[optB86b-vdW] Sc3Ni8In (P3m1): mean density of states in a window of roughly ±0.4 eV centred on E_F = 0.839 states/eV per atom
[PET-OMat-S (machine-learned potential)] Ag7AuCuSn2 (Cm): formation energy = -0.01 eV atom⁻¹
[HISS] neodymium dioxide (NdO2) (C2/m), (010) slab, 4.0 Å film: EA = 0.91 eV
[DFT-r2SCAN] Rb2MnHgCl6 (R-3), (10-10) slab, 8.4 Å film (remark: not the ground state): EA = 3.68 eV